Computed values

Within ωB97M-V//ωB97X-D3(BJ), H⁺ elimination from SnH(NH2)3⁺ in vacuum to yield Sn(NH2)3 (remark: not checked against measurements) is found to have an E_diss at 0 K of 7.99 eV.
The reaction [C5H7O2]* + WF6 → F* + [C5H7O2]WF5 at a full inhibitor layer of acetylacetone (enol) (bound by Hacac + NH2* → C5H7O2* + NH3; 3.4 per nm²), less one molecule per cell, on non-crystalline Si3N4 with 4.3 surface NH2 and 4.3 surface NH per square nanometer (1.16 nm² supercell) was studied in HSE06-D3(BJ)//r²SCAN+rVV10 (remark: not checked against measurements; its edge-sharing tetrahedra may be unusually reactive; one patch of a glass that a learned potential made; the slab has a lower form), where its ΔE_rxn (separated reactants → adsorbed products) equals 0.09 eV and its energy of the separated products relative to the separated reactants equals -0.03 eV.
Within r²SCAN+rVV10, the reaction SiH(NMe2)3 → Si(NMe2)3* + H* (SiH(NMe2)3 = tris(dimethylamino)silane) at a full inhibitor layer of butanethiol (bound by BuSH → C4H9* + S* + ½ H2; 2.7 per nm²) on bare W(110) (1.48 nm² cell) (remark: not checked against measurements) is found to have an apparent activation energy relative to the separated reactants of 0.91 eV, an activation barrier relative to the adsorbed state of 1.78 eV and a ΔE_rxn (separated reactants → adsorbed products) of -0.67 eV.
Within r²SCAN, a vacancy on the silicon sublattice adjacent to a carbon substitutional on silicon in α-quartz SiO2 (#154) (charge state 0) is found to have a net Bader charge of one oxygen atom located 3.8 Å from the centre of the defect of -1.40 e, a net Bader charge of one oxygen atom located 3.9 Å from the centre of the defect of -1.62 e and a net Bader charge of one oxygen atom located 4.1 Å from the centre of the defect of -1.61 e.
gaseous WOF (name: fluorooxotungsten) was studied in binary-encounter-Bethe (BEB) theory on Hartree-Fock orbitals with an ωB97M-V threshold (remark: not checked against measurements; Hartree-Fock's electronic state may differ from DFT's), where its total electron impact ionisation cross-section at 10 eV equals 0.0481 Å², its total electron impact ionisation cross-section at 12 eV equals 0.260 Å², its total electron impact ionisation cross-section at 15 eV equals 0.816 Å², its total electron impact ionisation cross-section at 20 eV equals 2.11 Å², its total electron impact ionisation cross-section at 30 eV equals 4.12 Å² and its total electron impact ionisation cross-section at 50 eV equals 5.88 Å².
Si(111):H, one H on each top Si atom, after substituting I for 5.2 H per nm² (1.15 nm² surface cell) was studied in r²SCAN+rVV10, where its no. of broken back bonds (whole cell) equals 0.0.
Within HSE06-D3(BJ)//r²SCAN+rVV10, the reaction O-HfCl3* + H2O → O-HfCl2(OH)* + HCl (co-reactant's ligand exchange; following O-H* + HfCl4 → O-HfCl3* + HCl; the grafted Hf is bonded to one O and two OH of the surface) on hexagonal La2O3(0001) hydroxylated to 10.0 OH/nm² (1.20 nm² surface cell) (remark: not checked against measurements) is found to have a pre-reaction adsorption energy, negative when bound of -0.93 eV, an overall reaction energy, from separated reactants to separated products of 0.70 eV, a reaction energy from separated reactants to adsorbed products, before desorption of 0.08 eV and a ΔE_des of the gaseous product of 0.61 eV.
A Zr atom (bonded to 3 N and 5 C) of intact adsorbed ZrCp(NMe2)3 on bare Ir(111) (coverage 0.98 per nm²) was studied in r²SCAN+rVV10 (remark: at best metastable, as a reacted form is lower), where its length of the Zr–N bond equals 2.19 Å, its d_min(Zr–C) equals 2.65 Å, its max. Zr-C bond distance equals 2.71 Å and its height above the topmost non-hydrogen atom of the adsorbate-free surface equals 2.8 Å.
the gas-phase reaction Ga(dmamp)3 → Ga(dmamp)2 + dmamp (dmamp: 1-dimethylamino-2-methyl-2-propoxo) was studied in PBE0-D3(BJ) (remark: not checked against measurements), where its bond-breaking enthalpy at 298 K equals 366.0 kJ mol⁻¹ and its reaction entropy at 298 K and 1 bar equals 243 J/(mol K).
Within LAK on r²SCAN geometries, an O atom (bonded to 3 In and 1 Ga at 1.87 to 2.26 Å) in a-InGaO (In:Ga = 2:1) (melt-quench model no. 1, without defects) (remark: such values missed their lab check; a learned potential made the glass) is found to have an electric quadrupole coupling constant C_Q of the O-17 nucleus of -2.78 MHz.
Within HSE06 at r²SCAN's lattice, C on O's site next to Mo on In's site in bixbyite In2O3 (Ia-3) (charge +3, C1 symmetry, local vibrational mode: the 2nd highest of 2) (remark: its lab check passed, but had no case like this) is found to have a harm. freq. of 721 cm⁻¹.
Within optB88-vdW//rev-vdW-DF2, the reaction Ti(N(CH3)2)2(NH)Cl2* → Ti(N(CH3)2)2(HCl)NCl* on N/Ti-terminated TiN(100) (remark: the same calculation in rev-vdW-DF2 missed its lab check) is found to have a forward activation barrier from the adsorbed reactant of 1.86 eV.
Within DD-r²SCAN, a vacancy on the oxygen sublattice adjacent to a vacancy on the oxygen sublattice in rutile GeO2 (ground-state configuration in each charge state) (remark: not checked against measurements) is found to have a lowest principal value of the force dipole tensor at defect charge q = 0 (positive when it dilates the crystal) of -8.7 eV, an intermediate eigenvalue of the elastic dipole tensor in charge state 0 (positive for lattice expansion) of 3.1 eV and a highest principal component of the elastic dipole tensor, P_max (charge state 0, positive for expansion of the host) of 8.7 eV.
Within scalar-relativistic LDA, an isolated pair of neutral Kr and Te atoms (lowest electronic state found, relative to the separate atoms) (remark: not checked against measurements) is found to have an interaction potential at an internuclear distance of 2.2 Å of 1.738 eV, an interaction potential at an internuclear distance of 2.4 Å of 0.726 eV, an interaction potential at an internuclear distance of 2.6 Å of 0.429 eV, an interaction potential at an internuclear distance of 2.8 Å of 0.266 eV, an interaction potential at an internuclear distance of 3 Å of 0.036 eV and an interaction potential at an internuclear distance of 3.25 Å of -0.070 eV.
Within r²SCAN, zinc blende AlN with Mg on 16.7% of the cation sites and V on 8.33% of the cation sites (stress-free, one quasi-random Al36Mg8V4N48 cell) (remark: not checked against measurements) is found to have a lattice parameter a of 4.433 Å.
An O atom (bonded to 1 In, 1 Ga and 1 Zn; 3.70 Å from the defect) at an O vacancy holding one H (charge +1; as H on metal; the missing O was bonded to 3 In; nearest metals In at 2.1 Å, In at 2.2 Å, In at 2.6 Å, Zn at 3.3 Å and Zn at 3.5 Å) in amorphous oxide with a metal composition of In:Ga:Zn = 3:1:2 was studied in r²SCAN (remark: such values missed their lab check; a learned potential made the glass), where its electric quadrupole coupling constant C_Q of the O-17 nucleus equals 3.74 MHz and its EFG tensor asymmetry equals 0.66.
the elementary step SiCl3F* → SiCl2F* + Cl* over the silicon-terminated (021) facet of C49-phase TiSi2 (axis convention a < c < b) was studied in r²SCAN+rVV10//rev-vdW-DF2 (remark: not checked against measurements), where its ΔE_rxn (species adsorbed separately) equals -1.24 eV.
The reaction CH3* + H* → CH4(g) (recombinative desorption) at the two atoms of one dimer (Ge-CH3 and Ge-H) on otherwise Cl-terminated Si(001)-(2×1) (2.36 nm² supercell) was studied in transition-state theory on r²SCAN+rVV10 (remark: this method missed its lab check on barriers), where its decimal log of the per-second rate constant for surmounting the reaction barrier at 400 °C equals -3.7, its decimal log of the per-second rate constant for surmounting the reaction barrier at 600 °C equals 0.3, its decimal log of the per-second rate constant for surmounting the reaction barrier at 800 °C equals 2.8 and its decimal log of the per-second rate constant for surmounting the reaction barrier at 1000 °C equals 4.6.
H2 adsorbed on a full inhibitor layer of pivalic acid (bound by tBuCOOH + OH* → C5H9O2* + H2O; 3.6 per nm²) on OH-terminated amorphous Al2O3 (7.2 OH nm⁻²) (1.11 nm² supercell) was studied in HSE06-D3(BJ)//r²SCAN+rVV10 (remark: r2SCAN+rVV10 missed its lab check on layers' densities and losses; one patch of a glass that a learned potential made; the slab has a lower form), where its adsorption energy for molecular (undissociated) adsorption, negative if favorable equals -0.06 eV.
Within rev-vdW-DF2, N2H4* on (CH3)3CN-precovered Mo(110), 1.7 (CH3)3CN nm⁻² (surface cell area 1.75 nm²) is found to have a sum of net atomic Bader charges over the adsorbate of 0.02 e, a change in work function due to adsorption of -0.47 eV and a top harmonic vibrational frequency of the adsorbed species of 3328 cm⁻¹.
Within detailed balance with unit sticking on optB88-vdW//rev-vdW-DF2, Ti(C6H6)2 adsorbed on an aluminum-terminated γ-TiAl(110) slab (remark: the same calculation in rev-vdW-DF2 missed its lab check on binding energies) is found to have a log10 k_des(200 °C) in s⁻¹ of 8.5, a log10 k_des(300 °C) in s⁻¹ of 9.8 and a log10 k_des(400 °C) in s⁻¹ of 10.8.
An O atom (bonded to 2 In and 1 Zn at 1.95 to 2.07 Å) in reduced-density amorphous InGaZnO4 (ρ = 5.24 g cm⁻³) (melt-quench model no. 6, without defects) was studied in HSE06 on r²SCAN geometries (remark: such values missed their lab check; a learned potential made the glass), where its electric quadrupole coupling constant C_Q of the O-17 nucleus equals 4.52 MHz.
Within r²SCAN, N on O's site in amorphous In-Ga-Zn oxide (In:Ga:Zn = 3:2:1) (at an O site originally bonded to Ga at 1.84 Å, In at 2.08 Å, In at 2.11 Å, Fermi level at the conduction band minimum, against ½N2 and ½O2) (remark: a learned potential made the glass; not checked against measurements, and a related check on crystals missed; one site in one model) is found to have a charged-state formation energy (q = +1) of 5.04 eV and a charged-state formation energy (q = -1) of 4.58 eV.
Within scalar-relativistic Hartree-Fock, a two-atom system of uncharged Rb and In in free space (lowest state found, impact parameter b = 0, vs. Ecm) (remark: not checked against measurements) is found to have a distance of closest approach at 1 eV of 2.676 Å, a distance of closest approach at 3 eV of 2.310 Å, a distance of closest approach at 10 eV of 1.896 Å, a distance of closest approach at 30 eV of 1.546 Å, a distance of closest approach at 100 eV of 1.199 Å and a distance of closest approach at 300 eV of 0.932 Å.